Computed values

formula; system; functional; remark; ⁶⁷Zn quadrupolar coupling constant C_Q [MHz]; electric field gradient asymmetry parameter
amorphous InGaZnO4; "Zn atom (with a share of the trapped electrons; neighbours O at 2.08, 2.08, 2.08 and 2.30 Å; nearest metal Zn at 2.53 Å; 1.79 Å from the defect) at an O vacancy holding one H (charge -1; as H on metal; the missing O was bonded to 3 In and 1 Zn; nearest metals Zn at 1.5 Å, Zn at 1.7 Å, Zn at 1.8 Å, Zn at 2.4 Å and Zn at 3.2 Å)"; LAK on r2SCAN geometries; "such values missed their lab check; a learned potential made the glass; metals trap two of the electrons, and in HSE06 such forms are almost never as stable as charge +1; includes a lasting rearrangement of the glass"; 14.3; 0.22